Relaxed structures from a DFT study of these cases:
- a 2-atom Mg cluster on bare TiC(100)
- a single Mg adatom on bare TiC(100)
- a 3-atom Mg cluster on bare TiC(100)
- a 4-atom Mg cluster on bare TiC(100)
- a 5-atom Mg cluster on bare TiC(100)
- a 6-atom Mg cluster on bare TiC(100)

They can include metastable forms and reference structures, such as a clean host or a free molecule. Learned potentials proposed many of the starting structures, and made any amorphous part.

A slab (C52Mg3Ti52), relaxed in r2SCAN+rVV10 with the first 52 atoms held:
107
Lattice="11.0156 0 0 0 11.0156 0 0 0 25" pbc="T T F"
C 0 0 2
Ti 2.118 0.424 2
C 4.237 0.847 2
Ti 6.355 1.271 2
C 8.474 1.695 2
Ti 10.592 2.118 2
C 1.695 2.542 2
Ti 3.813 2.966 2
C 5.932 3.389 2
Ti 8.05 3.813 2
C 10.168 4.237 2
Ti 1.271 4.66 2
C 3.389 5.084 2
Ti 5.508 5.508 2
C 7.626 5.932 2
Ti 9.745 6.355 2
C 0.847 6.779 2
Ti 2.966 7.202 2
C 5.084 7.626 2
Ti 7.202 8.05 2
C 9.321 8.474 2
Ti 0.424 8.897 2
C 2.542 9.321 2
Ti 4.66 9.745 2
C 6.779 10.168 2
Ti 8.897 10.592 2
Ti 0 0 4.16
C 2.118 0.424 4.16
Ti 4.237 0.847 4.16
C 6.355 1.271 4.16
Ti 8.474 1.695 4.16
C 10.592 2.118 4.16
Ti 1.695 2.542 4.16
C 3.813 2.966 4.16
Ti 5.932 3.389 4.16
C 8.05 3.813 4.16
Ti 10.168 4.237 4.16
C 1.271 4.66 4.16
Ti 3.389 5.084 4.16
C 5.508 5.508 4.16
Ti 7.626 5.932 4.16
C 9.745 6.355 4.16
Ti 0.847 6.779 4.16
C 2.966 7.202 4.16
Ti 5.084 7.626 4.16
C 7.202 8.05 4.16
Ti 9.321 8.474 4.16
C 0.424 8.897 4.16
Ti 2.542 9.321 4.16
C 4.66 9.745 4.16
Ti 6.779 10.168 4.16
C 8.897 10.592 4.16
C 0.003 0.004 6.341
Ti 2.121 0.421 6.291
C 4.237 0.844 6.321
Ti 6.358 1.27 6.29
C 8.476 1.694 6.326
Ti 10.592 2.114 6.295
C 1.695 2.538 6.329
Ti 3.82 2.969 6.291
C 5.929 3.389 6.315
Ti 8.046 3.813 6.292
C 10.167 4.238 6.316
Ti 1.271 4.665 6.293
C 3.39 5.085 6.322
Ti 5.5 5.508 6.291
C 7.629 5.936 6.323
Ti 9.741 6.36 6.284
C 0.841 6.778 6.332
Ti 2.971 7.202 6.292
C 5.082 7.627 6.319
Ti 7.201 8.051 6.296
C 9.322 8.468 6.331
Ti 0.422 8.897 6.299
C 2.542 9.324 6.326
Ti 4.664 9.742 6.292
C 6.781 10.168 6.32
Ti 8.894 10.591 6.297
Ti 4.266 0.844 8.381
Ti 8.452 1.694 8.395
Ti 1.726 2.562 8.378
Ti 5.931 3.391 8.391
Ti 10.153 4.229 8.365
Ti 3.395 5.087 8.4
Ti 7.593 5.934 8.382
Ti 0.869 6.788 8.393
Ti 5.084 7.627 8.398
Ti 9.312 8.482 8.406
Ti 2.553 9.307 8.391
Ti 6.779 10.166 8.396
Ti 10.994 11.001 8.406
C 6.356 1.27 8.5
C 3.823 2.965 8.501
C 8.025 3.816 8.491
C 1.284 4.656 8.518
C 5.507 5.511 8.502
C 2.964 7.202 8.503
C 7.193 8.053 8.501
C 0.425 8.9 8.509
C 4.67 9.739 8.503
C 8.893 10.59 8.508
C 2.147 0.403 8.574
C 10.573 2.131 8.582
C 9.733 6.372 8.617
Mg 1.971 0.776 10.713
Mg 9.867 5.643 10.708
Mg 10.883 2.802 10.768

A slab (C52Mg3Ti52), relaxed in r2SCAN+rVV10 with the first 52 atoms held:
107
Lattice="11.0156 0 0 0 11.0156 0 0 0 25" pbc="T T F"
C 0 0 2
Ti 2.118 0.424 2
C 4.237 0.847 2
Ti 6.355 1.271 2
C 8.474 1.695 2
Ti 10.592 2.118 2
C 1.695 2.542 2
Ti 3.813 2.966 2
C 5.932 3.389 2
Ti 8.05 3.813 2
C 10.168 4.237 2
Ti 1.271 4.66 2
C 3.389 5.084 2
Ti 5.508 5.508 2
C 7.626 5.932 2
Ti 9.745 6.355 2
C 0.847 6.779 2
Ti 2.966 7.202 2
C 5.084 7.626 2
Ti 7.202 8.05 2
C 9.321 8.474 2
Ti 0.424 8.897 2
C 2.542 9.321 2
Ti 4.66 9.745 2
C 6.779 10.168 2
Ti 8.897 10.592 2
Ti 0 0 4.16
C 2.118 0.424 4.16
Ti 4.237 0.847 4.16
C 6.355 1.271 4.16
Ti 8.474 1.695 4.16
C 10.592 2.118 4.16
Ti 1.695 2.542 4.16
C 3.813 2.966 4.16
Ti 5.932 3.389 4.16
C 8.05 3.813 4.16
Ti 10.168 4.237 4.16
C 1.271 4.66 4.16
Ti 3.389 5.084 4.16
C 5.508 5.508 4.16
Ti 7.626 5.932 4.16
C 9.745 6.355 4.16
Ti 0.847 6.779 4.16
C 2.966 7.202 4.16
Ti 5.084 7.626 4.16
C 7.202 8.05 4.16
Ti 9.321 8.474 4.16
C 0.424 8.897 4.16
Ti 2.542 9.321 4.16
C 4.66 9.745 4.16
Ti 6.779 10.168 4.16
C 8.897 10.592 4.16
C 0 0 6.321
Ti 2.118 0.424 6.297
C 4.237 0.847 6.321
Ti 6.356 1.265 6.293
C 8.474 1.694 6.321
Ti 10.593 2.112 6.293
C 1.695 2.542 6.321
Ti 3.812 2.96 6.292
C 5.931 3.392 6.327
Ti 8.05 3.811 6.298
C 10.168 4.24 6.328
Ti 1.267 4.655 6.287
C 3.393 5.084 6.323
Ti 5.505 5.506 6.284
C 7.626 5.931 6.341
Ti 9.747 6.357 6.284
C 0.844 6.779 6.323
Ti 2.97 7.208 6.287
C 5.084 7.623 6.328
Ti 7.202 8.052 6.298
C 9.322 8.471 6.327
Ti 0.425 8.903 6.292
C 2.542 9.321 6.321
Ti 4.659 9.751 6.293
C 6.778 10.169 6.321
Ti 8.897 10.597 6.293
Ti 0.002 0.004 8.4
Ti 4.235 0.843 8.4
Ti 8.475 1.688 8.397
Ti 1.694 2.534 8.398
Ti 5.932 3.36 8.385
Ti 10.176 4.209 8.387
Ti 3.363 5.076 8.373
Ti 7.626 5.932 8.403
Ti 0.874 6.787 8.373
Ti 5.077 7.654 8.388
Ti 9.32 8.503 8.385
Ti 2.543 9.329 8.398
Ti 6.778 10.174 8.397
C 2.118 0.424 8.505
C 6.354 1.269 8.502
C 10.593 2.116 8.502
C 3.809 2.96 8.513
C 8.052 3.799 8.509
C 1.275 4.658 8.507
C 2.962 7.205 8.506
C 7.2 8.063 8.509
C 0.428 8.902 8.513
C 4.659 9.747 8.503
C 8.898 10.594 8.502
C 5.502 5.507 8.579
C 9.751 6.357 8.579
Mg 5.332 5.452 10.72
Mg 9.924 6.397 10.72
Mg 7.632 5.903 12.34

A slab (C52Mg3Ti52), relaxed in RPBE with the first 52 atoms held:
107
Lattice="11.0156 0 0 0 11.0156 0 0 0 25" pbc="T T F"
C 0 0 2
Ti 2.118 0.424 2
C 4.237 0.847 2
Ti 6.355 1.271 2
C 8.474 1.695 2
Ti 10.592 2.118 2
C 1.695 2.542 2
Ti 3.813 2.966 2
C 5.932 3.389 2
Ti 8.05 3.813 2
C 10.168 4.237 2
Ti 1.271 4.66 2
C 3.389 5.084 2
Ti 5.508 5.508 2
C 7.626 5.932 2
Ti 9.745 6.355 2
C 0.847 6.779 2
Ti 2.966 7.202 2
C 5.084 7.626 2
Ti 7.202 8.05 2
C 9.321 8.474 2
Ti 0.424 8.897 2
C 2.542 9.321 2
Ti 4.66 9.745 2
C 6.779 10.168 2
Ti 8.897 10.592 2
Ti 0 0 4.16
C 2.118 0.424 4.16
Ti 4.237 0.847 4.16
C 6.355 1.271 4.16
Ti 8.474 1.695 4.16
C 10.592 2.118 4.16
Ti 1.695 2.542 4.16
C 3.813 2.966 4.16
Ti 5.932 3.389 4.16
C 8.05 3.813 4.16
Ti 10.168 4.237 4.16
C 1.271 4.66 4.16
Ti 3.389 5.084 4.16
C 5.508 5.508 4.16
Ti 7.626 5.932 4.16
C 9.745 6.355 4.16
Ti 0.847 6.779 4.16
C 2.966 7.202 4.16
Ti 5.084 7.626 4.16
C 7.202 8.05 4.16
Ti 9.321 8.474 4.16
C 0.424 8.897 4.16
Ti 2.542 9.321 4.16
C 4.66 9.745 4.16
Ti 6.779 10.168 4.16
C 8.897 10.592 4.16
Ti 2.118 0.424 6.333
Ti 6.353 1.273 6.318
C 8.473 1.697 6.35
Ti 10.59 2.122 6.316
Ti 3.814 2.97 6.322
C 5.929 3.39 6.348
Ti 8.046 3.816 6.317
C 10.166 4.237 6.349
Ti 1.271 4.664 6.321
C 3.389 5.083 6.349
Ti 5.509 5.505 6.318
C 7.626 5.932 6.345
Ti 9.743 6.359 6.318
C 0.848 6.779 6.35
Ti 2.966 7.199 6.321
C 5.086 7.626 6.349
Ti 7.206 8.047 6.317
C 9.324 8.473 6.349
Ti 0.422 8.893 6.322
Ti 4.663 9.741 6.316
C 6.78 10.166 6.35
Ti 8.899 10.59 6.318
C 0.001 0.004 6.367
C 4.236 0.843 6.367
C 1.69 2.541 6.366
C 2.546 9.322 6.366
Ti 8.452 1.7 8.434
Ti 10.156 4.26 8.434
Ti 7.626 5.931 8.447
Ti 5.096 7.603 8.433
Ti 6.8 10.163 8.434
Ti 4.255 0.865 8.454
Ti 1.705 2.569 8.453
Ti 5.932 3.395 8.451
Ti 3.392 5.086 8.451
Ti 0.845 6.777 8.451
Ti 9.321 8.468 8.451
Ti 2.532 9.294 8.452
Ti 10.997 10.998 8.455
C 2.119 0.424 8.643
C 6.359 1.275 8.578
C 10.554 2.145 8.632
C 3.813 2.969 8.585
C 8.037 3.822 8.576
C 1.269 4.669 8.581
C 5.509 5.506 8.575
C 9.744 6.357 8.575
C 2.968 7.194 8.581
C 7.215 8.041 8.576
C 0.423 8.894 8.585
C 4.699 9.718 8.632
C 8.893 10.588 8.578
Mg 10.749 2.016 10.824
Mg 4.497 9.837 10.824
Mg 2.114 0.416 10.941

A slab (C52Mg3Ti52), relaxed in PBEsol with the first 52 atoms held:
107
Lattice="11.0156 0 0 0 11.0156 0 0 0 25" pbc="T T F"
C 0 0 2
Ti 2.118 0.424 2
C 4.237 0.847 2
Ti 6.355 1.271 2
C 8.474 1.695 2
Ti 10.592 2.118 2
C 1.695 2.542 2
Ti 3.813 2.966 2
C 5.932 3.389 2
Ti 8.05 3.813 2
C 10.168 4.237 2
Ti 1.271 4.66 2
C 3.389 5.084 2
Ti 5.508 5.508 2
C 7.626 5.932 2
Ti 9.745 6.355 2
C 0.847 6.779 2
Ti 2.966 7.202 2
C 5.084 7.626 2
Ti 7.202 8.05 2
C 9.321 8.474 2
Ti 0.424 8.897 2
C 2.542 9.321 2
Ti 4.66 9.745 2
C 6.779 10.168 2
Ti 8.897 10.592 2
Ti 0 0 4.16
C 2.118 0.424 4.16
Ti 4.237 0.847 4.16
C 6.355 1.271 4.16
Ti 8.474 1.695 4.16
C 10.592 2.118 4.16
Ti 1.695 2.542 4.16
C 3.813 2.966 4.16
Ti 5.932 3.389 4.16
C 8.05 3.813 4.16
Ti 10.168 4.237 4.16
C 1.271 4.66 4.16
Ti 3.389 5.084 4.16
C 5.508 5.508 4.16
Ti 7.626 5.932 4.16
C 9.745 6.355 4.16
Ti 0.847 6.779 4.16
C 2.966 7.202 4.16
Ti 5.084 7.626 4.16
C 7.202 8.05 4.16
Ti 9.321 8.474 4.16
C 0.424 8.897 4.16
Ti 2.542 9.321 4.16
C 4.66 9.745 4.16
Ti 6.779 10.168 4.16
C 8.897 10.592 4.16
C 0 0.004 6.309
Ti 2.118 0.424 6.284
C 4.237 0.844 6.309
Ti 6.354 1.273 6.27
C 8.472 1.697 6.296
Ti 10.589 2.122 6.269
C 1.691 2.542 6.308
Ti 3.815 2.971 6.274
C 5.929 3.389 6.297
Ti 8.046 3.817 6.269
C 10.166 4.238 6.295
Ti 1.271 4.665 6.273
C 3.389 5.083 6.298
Ti 5.509 5.504 6.271
C 7.626 5.932 6.293
Ti 9.743 6.359 6.271
C 0.848 6.78 6.298
Ti 2.966 7.197 6.273
C 5.086 7.625 6.295
Ti 7.207 8.046 6.269
C 9.323 8.474 6.297
Ti 0.421 8.892 6.274
C 2.546 9.321 6.308
Ti 4.663 9.741 6.269
C 6.781 10.166 6.296
Ti 8.899 10.59 6.27
Ti 8.453 1.7 8.338
Ti 10.156 4.26 8.337
Ti 5.096 7.603 8.337
Ti 6.799 10.163 8.338
Ti 4.255 0.865 8.354
Ti 1.705 2.569 8.352
Ti 5.931 3.394 8.356
Ti 3.392 5.086 8.357
Ti 7.626 5.931 8.352
Ti 0.845 6.777 8.357
Ti 9.321 8.469 8.356
Ti 2.532 9.294 8.352
Ti 10.997 10.998 8.354
C 2.118 0.424 8.509
C 6.359 1.273 8.467
C 10.552 2.147 8.501
C 3.813 2.968 8.474
C 8.039 3.821 8.467
C 1.268 4.669 8.471
C 5.509 5.506 8.463
C 9.744 6.357 8.463
C 2.969 7.194 8.471
C 7.214 8.041 8.467
C 0.424 8.895 8.475
C 4.7 9.717 8.502
C 8.894 10.59 8.467
Mg 10.76 2.009 10.653
Mg 4.486 9.845 10.653
Mg 2.113 0.416 10.758

A slab (C52Mg3Ti52), relaxed in RPBE with the first 52 atoms held:
107
Lattice="11.0156 0 0 0 11.0156 0 0 0 25" pbc="T T F"
C 0 0 2
Ti 2.118 0.424 2
C 4.237 0.847 2
Ti 6.355 1.271 2
C 8.474 1.695 2
Ti 10.592 2.118 2
C 1.695 2.542 2
Ti 3.813 2.966 2
C 5.932 3.389 2
Ti 8.05 3.813 2
C 10.168 4.237 2
Ti 1.271 4.66 2
C 3.389 5.084 2
Ti 5.508 5.508 2
C 7.626 5.932 2
Ti 9.745 6.355 2
C 0.847 6.779 2
Ti 2.966 7.202 2
C 5.084 7.626 2
Ti 7.202 8.05 2
C 9.321 8.474 2
Ti 0.424 8.897 2
C 2.542 9.321 2
Ti 4.66 9.745 2
C 6.779 10.168 2
Ti 8.897 10.592 2
Ti 0 0 4.16
C 2.118 0.424 4.16
Ti 4.237 0.847 4.16
C 6.355 1.271 4.16
Ti 8.474 1.695 4.16
C 10.592 2.118 4.16
Ti 1.695 2.542 4.16
C 3.813 2.966 4.16
Ti 5.932 3.389 4.16
C 8.05 3.813 4.16
Ti 10.168 4.237 4.16
C 1.271 4.66 4.16
Ti 3.389 5.084 4.16
C 5.508 5.508 4.16
Ti 7.626 5.932 4.16
C 9.745 6.355 4.16
Ti 0.847 6.779 4.16
C 2.966 7.202 4.16
Ti 5.084 7.626 4.16
C 7.202 8.05 4.16
Ti 9.321 8.474 4.16
C 0.424 8.897 4.16
Ti 2.542 9.321 4.16
C 4.66 9.745 4.16
Ti 6.779 10.168 4.16
C 8.897 10.592 4.16
C 0 0 6.349
Ti 2.118 0.424 6.322
C 4.237 0.847 6.349
Ti 6.355 1.266 6.319
C 8.474 1.694 6.348
Ti 10.593 2.113 6.319
C 1.695 2.541 6.349
Ti 3.812 2.961 6.319
Ti 8.05 3.811 6.324
Ti 1.267 4.656 6.316
Ti 5.505 5.507 6.31
Ti 9.747 6.356 6.31
Ti 2.97 7.207 6.316
Ti 7.202 8.052 6.325
Ti 0.425 8.902 6.319
C 2.542 9.322 6.349
Ti 4.66 9.75 6.319
C 6.778 10.169 6.348
Ti 8.897 10.597 6.319
C 5.931 3.392 6.357
C 10.168 4.24 6.358
C 3.393 5.084 6.355
C 7.626 5.932 6.372
C 0.843 6.779 6.355
C 5.084 7.623 6.358
C 9.322 8.471 6.357
Ti 8.474 1.688 8.448
Ti 1.693 2.534 8.449
Ti 5.931 3.362 8.44
Ti 10.175 4.211 8.442
Ti 3.365 5.077 8.432
Ti 0.871 6.786 8.432
Ti 5.077 7.652 8.442
Ti 9.321 8.501 8.44
Ti 2.543 9.329 8.449
Ti 6.778 10.175 8.448
Ti 0.002 0.004 8.452
Ti 4.235 0.844 8.452
Ti 7.626 5.932 8.46
C 2.118 0.424 8.578
C 6.354 1.269 8.575
C 10.594 2.115 8.576
C 3.809 2.958 8.586
C 8.053 3.797 8.581
C 1.276 4.656 8.58
C 2.96 7.207 8.58
C 7.199 8.066 8.581
C 0.428 8.905 8.585
C 4.659 9.748 8.576
C 8.898 10.594 8.575
C 5.503 5.507 8.66
C 9.749 6.356 8.66
Mg 5.352 5.454 10.836
Mg 9.903 6.397 10.836
Mg 7.629 5.918 12.545

A slab (C52Mg3Ti52), relaxed in PBEsol with the first 52 atoms held:
107
Lattice="11.0156 0 0 0 11.0156 0 0 0 25" pbc="T T F"
C 0 0 2
Ti 2.118 0.424 2
C 4.237 0.847 2
Ti 6.355 1.271 2
C 8.474 1.695 2
Ti 10.592 2.118 2
C 1.695 2.542 2
Ti 3.813 2.966 2
C 5.932 3.389 2
Ti 8.05 3.813 2
C 10.168 4.237 2
Ti 1.271 4.66 2
C 3.389 5.084 2
Ti 5.508 5.508 2
C 7.626 5.932 2
Ti 9.745 6.355 2
C 0.847 6.779 2
Ti 2.966 7.202 2
C 5.084 7.626 2
Ti 7.202 8.05 2
C 9.321 8.474 2
Ti 0.424 8.897 2
C 2.542 9.321 2
Ti 4.66 9.745 2
C 6.779 10.168 2
Ti 8.897 10.592 2
Ti 0 0 4.16
C 2.118 0.424 4.16
Ti 4.237 0.847 4.16
C 6.355 1.271 4.16
Ti 8.474 1.695 4.16
C 10.592 2.118 4.16
Ti 1.695 2.542 4.16
C 3.813 2.966 4.16
Ti 5.932 3.389 4.16
C 8.05 3.813 4.16
Ti 10.168 4.237 4.16
C 1.271 4.66 4.16
Ti 3.389 5.084 4.16
C 5.508 5.508 4.16
Ti 7.626 5.932 4.16
C 9.745 6.355 4.16
Ti 0.847 6.779 4.16
C 2.966 7.202 4.16
Ti 5.084 7.626 4.16
C 7.202 8.05 4.16
Ti 9.321 8.474 4.16
C 0.424 8.897 4.16
Ti 2.542 9.321 4.16
C 4.66 9.745 4.16
Ti 6.779 10.168 4.16
C 8.897 10.592 4.16
C 0 0 6.296
Ti 2.118 0.424 6.274
C 4.237 0.847 6.296
Ti 6.356 1.266 6.271
C 8.474 1.694 6.296
Ti 10.592 2.112 6.272
C 1.695 2.542 6.297
Ti 3.811 2.96 6.271
C 5.931 3.391 6.301
Ti 8.05 3.811 6.276
C 10.168 4.239 6.302
Ti 1.267 4.655 6.268
C 3.392 5.084 6.297
Ti 5.506 5.507 6.266
C 7.626 5.932 6.314
Ti 9.747 6.356 6.266
C 0.845 6.779 6.297
Ti 2.97 7.208 6.268
C 5.085 7.624 6.302
Ti 7.202 8.052 6.276
C 9.322 8.472 6.301
Ti 0.425 8.903 6.271
C 2.542 9.322 6.297
Ti 4.66 9.75 6.272
C 6.779 10.169 6.296
Ti 8.897 10.597 6.271
Ti 5.931 3.362 8.343
Ti 10.174 4.211 8.346
Ti 3.364 5.076 8.332
Ti 0.873 6.787 8.332
Ti 5.078 7.651 8.346
Ti 9.321 8.5 8.343
Ti 0.002 0.004 8.355
Ti 4.235 0.844 8.355
Ti 8.474 1.688 8.353
Ti 1.693 2.534 8.353
Ti 7.626 5.932 8.363
Ti 2.544 9.329 8.353
Ti 6.778 10.175 8.353
C 2.118 0.424 8.466
C 6.354 1.268 8.464
C 10.594 2.114 8.464
C 3.809 2.96 8.475
C 8.053 3.798 8.473
C 1.274 4.657 8.468
C 5.503 5.507 8.516
C 9.75 6.357 8.516
C 2.962 7.206 8.468
C 7.2 8.065 8.472
C 0.428 8.903 8.474
C 4.659 9.749 8.464
C 8.898 10.595 8.464
Mg 5.312 5.448 10.656
Mg 9.943 6.403 10.656
Mg 7.632 5.905 12.226

A slab (C52Mg4Ti52), relaxed in r2SCAN+rVV10 with the first 52 atoms held:
108
Lattice="11.0156 0 0 0 11.0156 0 0 0 25" pbc="T T F"
C 0 0 2
Ti 2.118 0.424 2
C 4.237 0.847 2
Ti 6.355 1.271 2
C 8.474 1.695 2
Ti 10.592 2.118 2
C 1.695 2.542 2
Ti 3.813 2.966 2
C 5.932 3.389 2
Ti 8.05 3.813 2
C 10.168 4.237 2
Ti 1.271 4.66 2
C 3.389 5.084 2
Ti 5.508 5.508 2
C 7.626 5.932 2
Ti 9.745 6.355 2
C 0.847 6.779 2
Ti 2.966 7.202 2
C 5.084 7.626 2
Ti 7.202 8.05 2
C 9.321 8.474 2
Ti 0.424 8.897 2
C 2.542 9.321 2
Ti 4.66 9.745 2
C 6.779 10.168 2
Ti 8.897 10.592 2
Ti 0 0 4.16
C 2.118 0.424 4.16
Ti 4.237 0.847 4.16
C 6.355 1.271 4.16
Ti 8.474 1.695 4.16
C 10.592 2.118 4.16
Ti 1.695 2.542 4.16
C 3.813 2.966 4.16
Ti 5.932 3.389 4.16
C 8.05 3.813 4.16
Ti 10.168 4.237 4.16
C 1.271 4.66 4.16
Ti 3.389 5.084 4.16
C 5.508 5.508 4.16
Ti 7.626 5.932 4.16
C 9.745 6.355 4.16
Ti 0.847 6.779 4.16
C 2.966 7.202 4.16
Ti 5.084 7.626 4.16
C 7.202 8.05 4.16
Ti 9.321 8.474 4.16
C 0.424 8.897 4.16
Ti 2.542 9.321 4.16
C 4.66 9.745 4.16
Ti 6.779 10.168 4.16
C 8.897 10.592 4.16
Ti 2.12 0.422 6.292
C 4.238 0.85 6.335
Ti 6.352 1.265 6.314
C 8.473 1.696 6.33
Ti 10.594 2.121 6.289
C 1.697 2.545 6.324
Ti 3.806 2.966 6.29
C 5.933 3.389 6.329
Ti 8.052 3.818 6.285
C 10.164 4.239 6.326
Ti 1.269 4.664 6.291
C 3.385 5.082 6.32
Ti 5.506 5.514 6.289
C 7.628 5.929 6.326
Ti 9.746 6.354 6.294
C 0.847 6.779 6.318
Ti 2.963 7.207 6.29
C 5.083 7.625 6.318
Ti 7.204 8.048 6.294
C 9.322 8.477 6.325
Ti 0.427 8.894 6.291
C 2.543 9.319 6.318
Ti 4.659 9.741 6.293
C 6.782 10.169 6.335
Ti 8.9 10.585 6.291
C 0 11.013 6.32
Ti 4.205 0.819 8.407
Ti 8.506 1.703 8.374
Ti 1.679 2.545 8.392
Ti 5.927 3.424 8.372
Ti 10.182 4.248 8.398
Ti 3.376 5.11 8.381
Ti 7.628 5.947 8.398
Ti 0.847 6.781 8.396
Ti 5.076 7.621 8.393
Ti 9.332 8.456 8.394
Ti 2.538 9.31 8.395
Ti 6.764 10.126 8.408
Ti 0.025 11.011 8.38
C 2.111 0.416 8.494
C 10.607 2.12 8.495
C 1.262 4.67 8.505
C 5.501 5.522 8.496
C 9.748 6.362 8.503
C 2.963 7.201 8.499
C 7.201 8.038 8.498
C 0.433 8.89 8.503
C 4.653 9.732 8.516
C 6.353 1.267 8.586
C 3.784 2.992 8.569
C 8.059 3.828 8.592
C 8.932 10.574 8.569
Mg 4.278 2.893 10.675
Mg 7.58 3.11 10.691
Mg 8.647 10.985 10.676
Mg 5.905 0.598 10.849

A slab (C52Mg4Ti52), relaxed in r2SCAN+rVV10 with the first 52 atoms held:
108
Lattice="11.0156 0 0 0 11.0156 0 0 0 25" pbc="T T F"
C 0 0 2
Ti 2.118 0.424 2
C 4.237 0.847 2
Ti 6.355 1.271 2
C 8.474 1.695 2
Ti 10.592 2.118 2
C 1.695 2.542 2
Ti 3.813 2.966 2
C 5.932 3.389 2
Ti 8.05 3.813 2
C 10.168 4.237 2
Ti 1.271 4.66 2
C 3.389 5.084 2
Ti 5.508 5.508 2
C 7.626 5.932 2
Ti 9.745 6.355 2
C 0.847 6.779 2
Ti 2.966 7.202 2
C 5.084 7.626 2
Ti 7.202 8.05 2
C 9.321 8.474 2
Ti 0.424 8.897 2
C 2.542 9.321 2
Ti 4.66 9.745 2
C 6.779 10.168 2
Ti 8.897 10.592 2
Ti 0 0 4.16
C 2.118 0.424 4.16
Ti 4.237 0.847 4.16
C 6.355 1.271 4.16
Ti 8.474 1.695 4.16
C 10.592 2.118 4.16
Ti 1.695 2.542 4.16
C 3.813 2.966 4.16
Ti 5.932 3.389 4.16
C 8.05 3.813 4.16
Ti 10.168 4.237 4.16
C 1.271 4.66 4.16
Ti 3.389 5.084 4.16
C 5.508 5.508 4.16
Ti 7.626 5.932 4.16
C 9.745 6.355 4.16
Ti 0.847 6.779 4.16
C 2.966 7.202 4.16
Ti 5.084 7.626 4.16
C 7.202 8.05 4.16
Ti 9.321 8.474 4.16
C 0.424 8.897 4.16
Ti 2.542 9.321 4.16
C 4.66 9.745 4.16
Ti 6.779 10.168 4.16
C 8.897 10.592 4.16
C 11.013 0.003 6.324
Ti 2.121 0.425 6.293
C 4.239 0.848 6.319
Ti 6.351 1.269 6.291
C 8.475 1.691 6.32
Ti 10.591 2.112 6.291
C 1.692 2.543 6.335
Ti 3.816 2.964 6.293
C 5.932 3.388 6.318
Ti 8.043 3.812 6.29
C 10.168 4.238 6.329
Ti 1.277 4.657 6.314
C 3.388 5.086 6.335
Ti 5.51 5.509 6.295
C 7.628 5.934 6.326
Ti 9.739 6.358 6.286
C 0.847 6.778 6.329
Ti 2.973 7.205 6.291
C 5.081 7.627 6.325
Ti 7.204 8.051 6.296
C 9.319 8.47 6.327
Ti 0.421 8.9 6.29
C 2.545 9.32 6.32
Ti 4.664 9.747 6.293
C 6.779 10.167 6.318
Ti 8.894 10.59 6.293
Ti 4.248 0.843 8.395
Ti 8.448 1.681 8.382
Ti 1.723 2.51 8.407
Ti 5.936 3.381 8.393
Ti 10.133 4.232 8.372
Ti 3.432 5.07 8.408
Ti 7.611 5.934 8.399
Ti 0.839 6.812 8.374
Ti 5.103 7.638 8.394
Ti 9.31 8.487 8.399
Ti 2.547 9.345 8.381
Ti 6.777 10.168 8.396
Ti 11.013 11 8.392
C 2.126 0.416 8.493
C 6.357 1.268 8.499
C 3.825 2.958 8.519
C 8.036 3.806 8.496
C 5.52 5.507 8.498
C 7.196 8.053 8.503
C 0.421 8.912 8.494
C 4.668 9.755 8.503
C 8.888 10.582 8.504
C 10.566 2.09 8.569
C 1.274 4.659 8.589
C 9.731 6.364 8.594
C 2.984 7.238 8.57
Mg 10.673 2.592 10.674
Mg 10.475 5.867 10.692
Mg 2.568 6.941 10.675
Mg 1.978 4.188 10.853

A slab (C52Mg4Ti52), relaxed in r2SCAN+rVV10 with the first 52 atoms held:
108
Lattice="11.0156 0 0 0 11.0156 0 0 0 25" pbc="T T F"
C 0 0 2
Ti 2.118 0.424 2
C 4.237 0.847 2
Ti 6.355 1.271 2
C 8.474 1.695 2
Ti 10.592 2.118 2
C 1.695 2.542 2
Ti 3.813 2.966 2
C 5.932 3.389 2
Ti 8.05 3.813 2
C 10.168 4.237 2
Ti 1.271 4.66 2
C 3.389 5.084 2
Ti 5.508 5.508 2
C 7.626 5.932 2
Ti 9.745 6.355 2
C 0.847 6.779 2
Ti 2.966 7.202 2
C 5.084 7.626 2
Ti 7.202 8.05 2
C 9.321 8.474 2
Ti 0.424 8.897 2
C 2.542 9.321 2
Ti 4.66 9.745 2
C 6.779 10.168 2
Ti 8.897 10.592 2
Ti 0 0 4.16
C 2.118 0.424 4.16
Ti 4.237 0.847 4.16
C 6.355 1.271 4.16
Ti 8.474 1.695 4.16
C 10.592 2.118 4.16
Ti 1.695 2.542 4.16
C 3.813 2.966 4.16
Ti 5.932 3.389 4.16
C 8.05 3.813 4.16
Ti 10.168 4.237 4.16
C 1.271 4.66 4.16
Ti 3.389 5.084 4.16
C 5.508 5.508 4.16
Ti 7.626 5.932 4.16
C 9.745 6.355 4.16
Ti 0.847 6.779 4.16
C 2.966 7.202 4.16
Ti 5.084 7.626 4.16
C 7.202 8.05 4.16
Ti 9.321 8.474 4.16
C 0.424 8.897 4.16
Ti 2.542 9.321 4.16
C 4.66 9.745 4.16
Ti 6.779 10.168 4.16
C 8.897 10.592 4.16
C 0 0 6.321
Ti 2.122 0.417 6.292
C 4.238 0.847 6.32
Ti 6.353 1.268 6.296
C 8.472 1.698 6.327
Ti 10.594 2.112 6.291
C 1.696 2.546 6.328
Ti 3.814 2.965 6.296
C 5.937 3.391 6.331
Ti 8.041 3.811 6.282
C 10.168 4.237 6.323
Ti 1.28 4.663 6.282
C 3.384 5.083 6.331
Ti 5.507 5.509 6.296
C 7.625 5.927 6.328
Ti 9.743 6.361 6.291
C 0.849 6.775 6.327
Ti 2.968 7.206 6.296
C 5.083 7.627 6.32
Ti 7.199 8.057 6.292
C 9.32 8.474 6.321
Ti 0.424 8.904 6.293
C 2.542 9.323 6.319
Ti 4.66 9.745 6.295
C 6.778 10.166 6.32
Ti 8.897 10.585 6.292
Ti 4.239 0.841 8.396
Ti 8.471 1.663 8.382
Ti 1.709 2.513 8.384
Ti 5.917 3.384 8.403
Ti 10.168 4.237 8.351
Ti 3.405 5.09 8.403
Ti 7.612 5.96 8.384
Ti 0.85 6.811 8.382
Ti 5.082 7.632 8.396
Ti 9.319 8.479 8.398
Ti 2.545 9.324 8.398
Ti 6.776 10.165 8.398
Ti 0.002 11.01 8.398
C 2.12 0.423 8.502
C 6.352 1.26 8.505
C 10.594 2.107 8.516
C 3.821 2.959 8.508
C 5.5 5.515 8.508
C 9.742 6.366 8.516
C 2.969 7.213 8.504
C 7.201 8.05 8.503
C 0.425 8.898 8.504
C 4.66 9.745 8.505
C 8.895 10.591 8.504
C 8.037 3.81 8.598
C 1.284 4.663 8.598
Mg 8.541 3.911 10.694
Mg 0.778 4.57 10.695
Mg 8.731 4.055 13.685
Mg 0.554 4.638 13.687
